mBEEF predicts that Ca4 Cd1 Se6 Sr1 [C2/m, monoclinic] (-3.6% equibiaxial strain in (010), other strain components zero) has an energy relative to the unstrained structure of 30.02 meV/atom and a mean biaxial stress (tension positive) of -5.343 GPa.
optB88-vdW gives Au1 Ca2 [I4/mmm, tetragonal] (remark: doubtful) a DOS within ~0.2 eV of E_F of 0.726 states/eV per atom and a Fermi-surface average of v_F of 5.074 10⁵ m/s.